{"formula": "α-Al2O3", "sg": "R-3c", "case": "Pb on Al's site, charge +1, no free-carrier scattering, 1e20 defects/cm³, averaged over directions", "xc": "HSE06 (partly with r²SCAN force constants) + T-matrix and Boltzmann transport", "remark": "the same calculation in r2SCAN missed its lab check on dopants that give free carriers; the defect's scattering is probably a little low; may not be converged in the phonon mesh", "phonon heat conductivity at a temperature of 200 K [W m-1 K-1]": 36.6, "phonon heat conductivity at a temperature of 400 K [W m-1 K-1]": 19.0, "phonon heat conductivity at a temperature of 600 K [W m-1 K-1]": 13.3}